an isolated pair of neutral Ne and Tl atoms, lowest electronic state found, the interaction energy over the bare nuclei's repulsion by scalar-relativistic r²SCAN (remark: not checked against measurements) => screening function at r = 0.6 Å 0.0360, screening function at r = 0.7 Å 0.0247, screening function at r = 0.8 Å 0.0174
isolated neutral S–Zr atom pair, lowest electronic state found, the interaction energy over the bare nuclei's repulsion by scalar-relativistic r²SCAN (remark: not checked against measurements) => screening function at r = 0.2 Å 0.252, screening function at r = 0.25 Å 0.193, screening function at r = 0.3 Å 0.151, screening function at r = 0.35 Å 0.122, screening function at r = 0.4 Å 0.101, screening function at r = 0.45 Å 0.0814